First-principles data

Cr₃Fe₅ (Cmmm, no. 65) (-2% biaxial strain in the (001) plane) was studied in PBEsol (remark: doubtful), where its first-shell Cr bond distance (max.) equals 2.478 Å and its strain along the (001) plane normal equals 2.359 %.